Simulation summary

With r²SCAN, we obtain for K2Na3B3 (space group P-4m2) a volume of 33 Å^3/atom.

Calculations on GeSeS3 (space group C2) with r²SCAN+rVV10 yield a volume of 27 Å^3/atom.